Calculated properties

Task: estimate the r2SCAN result for PuNi3-type Ir3Nd.
Answer: volume 18.2 Å³ per atom